Computed values

Si: silicon with 3 N and 1 Si added, in charge state +1, structure 88b0df by DFT-r2SCAN => energy from the start -0.64 eV